crystal & symmetry & theory & minimum nearest-neighbour distance [Å] \\
\hline
cadmium zinc telluride CdZnTe₂ & Cm & r2SCAN meta-GGA & 2.645 \\
Te2GeO6 & P21/c & DFT (PBEsol) & 1.890 \\
tantalum vanadium hydride TaVH & Cm & DFT (PBEsol) & 1.771 \\
zirconium hafnium silicide ZrHfSi₂ & P2₁/m & DFT (PBEsol) & 2.451 \\
PdNiSi2 & P21 & DFT (PBE) & 2.420 \\
monoclinic copper(II) fluoride & - & DFT (PBEsol) & 1.920 \\
Sn2ZnO3 & C2/m & r2SCAN meta-GGA & 2.061 \\
cesium scandium gold telluride CsSc₃Au₂Te₆ & C2/m & DFT-LDA & 2.699 \\
SnSi₂O₆ & C2/c & DFT (PBE) & 1.621 \\
scandium gallium nitride Sc₃Ga₂N₅ & C2/m & DFT-LDA & 2.049 \\
ZrCS & C2/m & DFT (PBE) & 1.422 \\
cobalt hafnium zirconium silicide Co₄HfZrSi₄ & C2/m & DFT (PBE) & 2.237 \\
SnGe3Se2Te2 & Cm & DFT (PBEsol) & 2.611 \\
YInB₂N₄ & Cm & DFT (PBE) & 1.431 \\
Co-Cu compound Co₂Cu & P2/m & DFT (PBE) & 2.469 \\
Na₅Cl₃Br₂ & C2/m & DFT (PBEsol) & 2.776 \\
MgZn2S3 & Cm & DFT-LDA & 2.277 \\
thortveitite-type magnesium pyroarsenate & - & DFT (PBE) & 1.705 \\
MgSb2 & P21/m & DFT (PBEsol) & 2.921 \\
hafnium tin oxide HfSnO₄ & P2/c & DFT (PBE) & 2.068 \\
Mg-Pt-Al compound MgPt₂Al & P2₁ & r2SCAN meta-GGA & 2.555 \\
magnesium zinc oxide MgZnO₂ & C2/m & r2SCAN meta-GGA & 2.100 \\
Zn₄S₃Se & Cm & DFT (PBEsol) & 2.315 \\
Cr3Fe4 & C2/m & DFT (PBEsol) & 2.353 \\
hafnium titanate & Pc & DFT (PBE) & 1.841 \\
Ti-Nb-Al compound TiNb₂Al₉ & C2/m & DFT-LDA & 2.660 \\
AlGa3N4 & Cm & DFT (PBEsol) & 1.898 \\
Co-Pt-Ni compound CoPtNi & P2/m & DFT (PBE) & 2.531 \\
Ni-In-Bi compound Ni₃In₂Bi₂ & C2/m & DFT (PBE) & 2.684 \\
scandium aluminum nitride Sc₅AlN₆ & C2/m & DFT (PBE) & 2.168 \\
indium oxide & C2/m & DFT (PBE) & 2.067 \\
Li2AgBr3 & C2/m & DFT (PBE) & 2.749 \\